ZnZrF6 (zinc hexafluorozirconate) (R-3, no. 148); HSE; calculated bandgap energy 8.86 eV
Au1 In1 Ni2 (P4/mmm, no. 123), on the lattice of Pd2AuIn; LAK; total magnetic moment per atom 0.30 μB per atom
Al1 Cs1 H6 Na1 Rb1 (F-43m, no. 216); r²SCAN; mass per unit volume 3.027 g/cm3; nearest-neighbor distance averaged over all atoms 2.094 Å; unit-cell edge length a 8.444 Å; average distance between Rb and its 12 nearest neighbours 3.003 Å; average distance between Cs and its 12 nearest neighbours 3.003 Å
Cl1 N2 Sr2 (C2/c, no. 15), on the lattice of Ba2N2Cl; r²SCAN; mean density of states in a window of roughly ±0.2 eV centred on E_F 0.476 states/eV per atom